First-principles data

scalar-relativistic LDA predicts that the isolated neutral I–Re diatomic system (lowest-energy state found, classical scattering from the repulsive branch, as a function of c.m. collision energy) (remark: not checked against measurements) has a transport cross-section σ_tr at E = 100 eV of 5.74 Å², a transport cross-section σ_tr at E = 300 eV of 3.75 Å², a transport cross-section σ_tr at E = 1000 eV of 2.15 Å² and a transport cross-section σ_tr at E = 3000 eV of 1.21 Å². scalar-relativistic Hartree-Fock predicts that the isolated neutral Ge–Cs diatomic system (lowest-energy state found, classical scattering from the repulsive branch, as a function of c.m. collision energy) (remark: not checked against measurements) has a transport cross-section σ_tr at E = 100 eV of 5.25 Å², a transport cross-section σ_tr at E = 300 eV of 3.15 Å², a transport cross-section σ_tr at E = 1000 eV of 1.73 Å² and a transport cross-section σ_tr at E = 3000 eV of 0.900 Å². scalar-relativistic Hartree-Fock predicts that the isolated neutral Ca–Se diatomic system (lowest-energy state found, classical scattering from the repulsive branch, as a function of c.m. collision energy) (remark: not checked against measurements) has a transport cross-section σ_tr at E = 100 eV of 4.17 Å², a transport cross-section σ_tr at E = 300 eV of 2.42 Å², a transport cross-section σ_tr at E = 1000 eV of 1.16 Å² and a transport cross-section σ_tr at E = 3000 eV of 0.569 Å². scalar-relativistic r2SCAN predicts that an isolated pair of neutral Cd and Hf atoms (lowest electronic state found, classical scattering by the repulsive part of the potential, by centre-of-mass energy) (remark: not checked against measurements) has a transport cross-section σ_tr at E = 100 eV of 5.26 Å², a transport cross-section σ_tr at E = 300 eV of 3.39 Å², a transport cross-section σ_tr at E = 1000 eV of 1.98 Å² and a transport cross-section σ_tr at E = 3000 eV of 1.12 Å². scalar-relativistic r2SCAN predicts that a free pair of neutral vanadium atoms (lowest-energy state found, classical scattering from the repulsive branch, as a function of c.m. collision energy) (remark: not checked against measurements) has a transport cross-section σ_tr at E = 100 eV of 2.81 Å², a transport cross-section σ_tr at E = 300 eV of 1.77 Å², a transport cross-section σ_tr at E = 1000 eV of 0.979 Å² and a transport cross-section σ_tr at E = 3000 eV of 0.478 Å². scalar-relativistic MP2 predicts that an isolated pair of neutral Ga and As atoms (lowest electronic state found, classical scattering by the repulsive part of the potential, by centre-of-mass energy) (remark: not checked against measurements) has a transport cross-section σ_tr at E = 100 eV of 3.67 Å² and a transport cross-section σ_tr at E = 300 eV of 2.34 Å². scalar-relativistic MP2 predicts that an isolated pair of neutral C and La atoms (lowest electronic state found, classical scattering by the repulsive part of the potential, by centre-of-mass energy) (remark: not checked against measurements; less sure, as one determinant describes the pair poorly) has a transport cross-section σ_tr at E = 100 eV of 2.93 Å², a transport cross-section σ_tr at E = 300 eV of 1.70 Å², a transport cross-section σ_tr at E = 1000 eV of 0.802 Å² and a transport cross-section σ_tr at E = 3000 eV of 0.353 Å². scalar-relativistic Hartree-Fock predicts that the isolated neutral Zn–Xe diatomic system (lowest-energy state found, classical scattering from the repulsive branch, as a function of c.m. collision energy) (remark: not checked against measurements) has a transport cross-section σ_tr at E = 100 eV of 4.71 Å², a transport cross-section σ_tr at E = 300 eV of 2.93 Å², a transport cross-section σ_tr at E = 1000 eV of 1.64 Å² and a transport cross-section σ_tr at E = 3000 eV of 0.857 Å². scalar-relativistic ωB97M-V gives an isolated pair of neutral Cd and Ta atoms (lowest electronic state found, classical scattering by the repulsive part of the potential, by centre-of-mass energy) (remark: not checked against measurements) a transport cross-section σ_tr at E = 100 eV of 5.31 Å², a transport cross-section σ_tr at E = 300 eV of 3.43 Å², a transport cross-section σ_tr at E = 1000 eV of 2.00 Å² and a transport cross-section σ_tr at E = 3000 eV of 1.13 Å². scalar-relativistic r2SCAN predicts that an isolated pair of neutral Ca and Mn atoms (lowest electronic state found, classical scattering by the repulsive part of the potential, by centre-of-mass energy) (remark: not checked against measurements) has a transport cross-section σ_tr at E = 100 eV of 3.04 Å², a transport cross-section σ_tr at E = 300 eV of 1.81 Å², a transport cross-section σ_tr at E = 1000 eV of 0.971 Å² and a transport cross-section σ_tr at E = 3000 eV of 0.465 Å². scalar-relativistic ωB97M-V gives an isolated pair of neutral S and Tl atoms (lowest electronic state found, classical scattering by the repulsive part of the potential, by centre-of-mass energy) (remark: not checked against measurements) a transport cross-section σ_tr at E = 100 eV of 4.34 Å², a transport cross-section σ_tr at E = 300 eV of 2.70 Å², a transport cross-section σ_tr at E = 1000 eV of 1.46 Å² and a transport cross-section σ_tr at E = 3000 eV of 0.743 Å². scalar-relativistic ωB97M-V gives an isolated pair of neutral F and Sc atoms (lowest electronic state found, classical scattering by the repulsive part of the potential, by centre-of-mass energy) (remark: not checked against measurements) a transport cross-section σ_tr at E = 100 eV of 2.19 Å², a transport cross-section σ_tr at E = 300 eV of 1.27 Å², a transport cross-section σ_tr at E = 1000 eV of 0.613 Å² and a transport cross-section σ_tr at E = 3000 eV of 0.249 Å². scalar-relativistic r2SCAN predicts that the isolated neutral Rb–Sb diatomic system (lowest-energy state found, classical scattering from the repulsive branch, as a function of c.m. collision energy) (remark: not checked against measurements) has a transport cross-section σ_tr at E = 100 eV of 5.47 Å², a transport cross-section σ_tr at E = 300 eV of 3.34 Å², a transport cross-section σ_tr at E = 1000 eV of 1.83 Å² and a transport cross-section σ_tr at E = 3000 eV of 0.961 Å². scalar-relativistic CCSD(T) predicts that an isolated pair of neutral Tc and Sn atoms (lowest electronic state found, classical scattering by the repulsive part of the potential, by centre-of-mass energy) (remark: not checked against measurements; less sure, as one determinant describes the pair poorly) has a transport cross-section σ_tr at E = 100 eV of 5.33 Å². scalar-relativistic LDA predicts that the isolated neutral Mg–Br diatomic system (lowest-energy state found, classical scattering from the repulsive branch, as a function of c.m. collision energy) (remark: not checked against measurements; the basis may hold a barely bound electron too tightly) has a transport cross-section σ_tr at E = 300 eV of 1.86 Å², a transport cross-section σ_tr at E = 1000 eV of 0.927 Å² and a transport cross-section σ_tr at E = 3000 eV of 0.421 Å². scalar-relativistic Hartree-Fock gives the isolated neutral B–Ta diatomic system (lowest-energy state found, classical scattering from the repulsive branch, as a function of c.m. collision energy) (remark: not checked against measurements) a transport cross-section σ_tr at E = 100 eV of 2.52 Å², a transport cross-section σ_tr at E = 300 eV of 1.47 Å², a transport cross-section σ_tr at E = 1000 eV of 0.706 Å² and a transport cross-section σ_tr at E = 3000 eV of 0.321 Å². scalar-relativistic LDA predicts that the isolated neutral Se–Te diatomic system (lowest-energy state found, classical scattering from the repulsive branch, as a function of c.m. collision energy) (remark: not checked against measurements) has a transport cross-section σ_tr at E = 100 eV of 4.96 Å², a transport cross-section σ_tr at E = 300 eV of 3.12 Å², a transport cross-section σ_tr at E = 1000 eV of 1.74 Å² and a transport cross-section σ_tr at E = 3000 eV of 0.911 Å². scalar-relativistic CCSD(T) gives an isolated pair of neutral C and Lu atoms (lowest electronic state found, classical scattering by the repulsive part of the potential, by centre-of-mass energy) (remark: not checked against measurements; less sure, as one determinant describes the pair poorly) a transport cross-section σ_tr at E = 100 eV of 2.53 Å², a transport cross-section σ_tr at E = 300 eV of 1.54 Å² and a transport cross-section σ_tr at E = 1000 eV of 0.767 Å². scalar-relativistic PBE0 predicts that an isolated pair of neutral F and Mg atoms (lowest electronic state found, classical scattering by the repulsive part of the potential, by centre-of-mass energy) (remark: not checked against measurements) has a transport cross-section σ_tr at E = 100 eV of 2.10 Å², a transport cross-section σ_tr at E = 300 eV of 1.02 Å², a transport cross-section σ_tr at E = 1000 eV of 0.431 Å² and a transport cross-section σ_tr at E = 3000 eV of 0.169 Å². scalar-relativistic PBE0 gives the isolated neutral Ag–Te diatomic system (lowest-energy state found, classical scattering from the repulsive branch, as a function of c.m. collision energy) (remark: not checked against measurements) a transport cross-section σ_tr at E = 100 eV of 5.38 Å², a transport cross-section σ_tr at E = 300 eV of 3.55 Å², a transport cross-section σ_tr at E = 1000 eV of 2.01 Å² and a transport cross-section σ_tr at E = 3000 eV of 1.09 Å². scalar-relativistic CCSD(T) gives the isolated neutral P–Mo diatomic system (lowest-energy state found, classical scattering from the repulsive branch, as a function of c.m. collision energy) (remark: not checked against measurements; less sure, as one determinant describes the pair poorly) a transport cross-section σ_tr at E = 100 eV of 3.82 Å², a transport cross-section σ_tr at E = 300 eV of 2.32 Å², a transport cross-section σ_tr at E = 1000 eV of 1.14 Å² and a transport cross-section σ_tr at E = 3000 eV of 0.549 Å². scalar-relativistic Hartree-Fock gives an isolated pair of neutral In and Cs atoms (lowest electronic state found, classical scattering by the repulsive part of the potential, by centre-of-mass energy) (remark: not checked against measurements) a transport cross-section σ_tr at E = 100 eV of 6.04 Å², a transport cross-section σ_tr at E = 300 eV of 3.77 Å², a transport cross-section σ_tr at E = 1000 eV of 2.13 Å² and a transport cross-section σ_tr at E = 3000 eV of 1.14 Å². scalar-relativistic CCSD(T) predicts that the isolated neutral Nb–Ir diatomic system (lowest-energy state found, classical scattering from the repulsive branch, as a function of c.m. collision energy) (remark: not checked against measurements) has a transport cross-section σ_tr at E = 100 eV of 4.78 Å², a transport cross-section σ_tr at E = 300 eV of 3.27 Å², a transport cross-section σ_tr at E = 1000 eV of 1.95 Å² and a transport cross-section σ_tr at E = 3000 eV of 1.09 Å². scalar-relativistic r2SCAN gives an isolated pair of neutral Ne and Ba atoms (lowest electronic state found, classical scattering by the repulsive part of the potential, by centre-of-mass energy) (remark: not checked against measurements; the basis may hold a barely bound electron too tightly) a transport cross-section σ_tr at E = 3000 eV of 0.498 Å². scalar-relativistic Hartree-Fock predicts that an isolated pair of neutral He and Os atoms (lowest electronic state found, classical scattering by the repulsive part of the potential, by centre-of-mass energy) (remark: not checked against measurements) has a transport cross-section σ_tr at E = 100 eV of 1.71 Å², a transport cross-section σ_tr at E = 300 eV of 0.910 Å², a transport cross-section σ_tr at E = 1000 eV of 0.396 Å² and a transport cross-section σ_tr at E = 3000 eV of 0.159 Å². scalar-relativistic LDA predicts that the isolated neutral La–Pt diatomic system (lowest-energy state found, classical scattering from the repulsive branch, as a function of c.m. collision energy) (remark: not checked against measurements) has a transport cross-section σ_tr at E = 100 eV of 5.39 Å², a transport cross-section σ_tr at E = 300 eV of 3.73 Å², a transport cross-section σ_tr at E = 1000 eV of 2.25 Å² and a transport cross-section σ_tr at E = 3000 eV of 1.27 Å². scalar-relativistic Hartree-Fock gives an isolated pair of neutral F and Cl atoms (lowest electronic state found, classical scattering by the repulsive part of the potential, by centre-of-mass energy) (remark: not checked against measurements) a transport cross-section σ_tr at E = 100 eV of 2.08 Å², a transport cross-section σ_tr at E = 300 eV of 1.25 Å², a transport cross-section σ_tr at E = 1000 eV of 0.553 Å² and a transport cross-section σ_tr at E = 3000 eV of 0.220 Å². scalar-relativistic Hartree-Fock predicts that an isolated pair of neutral Mn and Rb atoms (lowest electronic state found, classical scattering by the repulsive part of the potential, by centre-of-mass energy) (remark: not checked against measurements) has a transport cross-section σ_tr at E = 100 eV of 4.13 Å², a transport cross-section σ_tr at E = 300 eV of 2.46 Å², a transport cross-section σ_tr at E = 1000 eV of 1.31 Å² and a transport cross-section σ_tr at E = 3000 eV of 0.651 Å². scalar-relativistic LDA predicts that an isolated pair of neutral Ca and Te atoms (lowest electronic state found, classical scattering by the repulsive part of the potential, by centre-of-mass energy) (remark: not checked against measurements) has a transport cross-section σ_tr at E = 100 eV of 4.85 Å², a transport cross-section σ_tr at E = 300 eV of 2.88 Å², a transport cross-section σ_tr at E = 1000 eV of 1.45 Å² and a transport cross-section σ_tr at E = 3000 eV of 0.719 Å². scalar-relativistic r2SCAN gives an isolated pair of neutral Sr and Ta atoms (lowest electronic state found, classical scattering by the repulsive part of the potential, by centre-of-mass energy) (remark: not checked against measurements) a transport cross-section σ_tr at E = 100 eV of 5.06 Å², a transport cross-section σ_tr at E = 300 eV of 3.24 Å², a transport cross-section σ_tr at E = 1000 eV of 1.83 Å² and a transport cross-section σ_tr at E = 3000 eV of 1.01 Å². scalar-relativistic PBE0 gives the isolated neutral C–S diatomic system (lowest-energy state found, classical scattering from the repulsive branch, as a function of c.m. collision energy) (remark: not checked against measurements) a transport cross-section σ_tr at E = 100 eV of 1.96 Å², a transport cross-section σ_tr at E = 300 eV of 1.00 Å² and a transport cross-section σ_tr at E = 1000 eV of 0.407 Å². scalar-relativistic LDA gives the isolated neutral Cr–Se diatomic system (lowest-energy state found, classical scattering from the repulsive branch, as a function of c.m. collision energy) (remark: not checked against measurements) a transport cross-section σ_tr at E = 100 eV of 3.75 Å², a transport cross-section σ_tr at E = 300 eV of 2.33 Å², a transport cross-section σ_tr at E = 1000 eV of 1.20 Å² and a transport cross-section σ_tr at E = 3000 eV of 0.599 Å².